Computed values

* AlZnCa4 (P4/mmm): PBEsol B_0 27 GPa
* PbCd5Se6 (C2/m): r2SCAN B_0 65 GPa
* Sc2Y4C3 (C2/m): PET-MAD-S 1.6 (machine-learned potential) B_0 47 GPa
* TiZrZn2 (Fm-3m): MACE-MPA-0 (machine-learned potential) B_0 100 GPa